First-principles data

Q: What does r2SCAN+rVV10 give for magnesium cyanamide (01-12)/silica(001) [P41212]?
A: The work of separation per unit area is 1.47 J m-2, the shortest distance across the interface is 1.78 Å and the interface dipole is -4.85 eV.

Q: What does r2SCAN+rVV10 give for P6/mmm YGa2(10-11) on P-3m1 CaMg2As2(0001), fit 2 (remark: this method failed a lab check: work of separation)?
A: The work of separation per unit area is 1.18 J m-2.

Q: What does r2SCAN+rVV10 give for tantalum diantimonide (20-1)/bismuth oxide (010)?
A: The shortest distance across the interface is 1.78 Å and the interface dipole is 1.13 eV.

Q: What does r2SCAN+rVV10 give for rhenium(10-10)/cubic tantalum nitride (100)?
A: The work of separation per unit area is 3.79 J m-2, the shortest distance across the interface is 2.14 Å and the contact potential difference (CPD) is 1.81 eV.

Q: What does DFT-r2SCAN give for the gallium/AlGaAs2(001) interface?
A: The specific interfacial energy is 0.804 J m-2.

Task: estimate the DFT-r2SCAN result for Si in Cu at 500 K.
Answer: grain-boundary segregation free energy ΔG_seg -0.423 eV, E_seg,min -0.515 eV and volume change per solute atom 0.768 Å^3

Q: What does r2SCAN+rVV10 with HSE06 band edges give for ruthenium monosilicide (100) with an erbium antimonide (100) overlayer (remark: this method failed a lab check: a barrier's change between two metals on one substrate; 4f levels left out)?
A: The n-type Schottky barrier is 0.434 eV and the p-type Schottky barrier is 0.263 eV.

Task: estimate the derived from HSE06 and from an estimate of the branch point (r2SCAN+rVV10) result for GeRaS3 in #14.
Answer: shifted branch point energy E_BP above the conduction band edge -1.544 eV

Task: estimate the r2SCAN+rVV10 result for PtTe(0001)/zirconium silicate (100).
Answer: shortest distance across the interface 3.15 Å and interface dipole -0.106 eV

Q: What does r2SCAN+rVV10 with HSE06 band edges give for the thorium tetrachloride (001)/monoclinic gallium oxide (100) heterointerface?
A: The valence band lineup (ThCl4 measured from Ga2O3) is 0.189 eV and the conduction band lineup (ThCl4 measured from Ga2O3) is 1.10 eV.

Q: What does r2SCAN+rVV10 give for NbRu(111)/lead chlorofluoride (001), fit 2 (remark: this method failed a lab check: work of separation)?
A: The work of separation per unit area is 1.32 J m-2.

Q: What does HSE06 + SOC give for the gallium nitride–In0.25Al0.125Ga0.625N heterointerface, strained to GaN (10−10)?
A: The calculated band gap E_g of GaN is 3.22 eV.

Task: estimate the r2SCAN+rVV10 with HSE06 band edges result for Fm-3m Al(111) on P-3m1 SrMg2Sb2(0001), fit 2 (remark: this method failed a lab check: a barrier's change between two metals on one substrate).
Answer: n-type Schottky barrier 0.772 eV and p-type Schottky barrier 0.523 eV

Task: estimate the r2SCAN+rVV10 with HSE06 band edges result for tin monoxide monolayer in contact with Pt3Sn(111) (remark: this method failed a lab check: a barrier's change between two contacts, against spectra).
Answer: n-type Schottky barrier 1.52 eV and p-type Schottky barrier 2.47 eV

Task: estimate the r2SCAN+rVV10 with HSE06 band edges result for P63/mmc PtSn(10-10) on Pnma CaZrO3(100) (remark: this method failed a lab check: a barrier's change between two metals on one substrate).
Answer: n-type Schottky barrier 1.63 eV and p-type Schottky barrier 4.00 eV

Q: What does r2SCAN+rVV10 give for scandium arsenide (100)/cadmium germanium arsenide (100)?
A: The shortest distance across the interface is 2.38 Å and the interface dipole is -0.231 eV.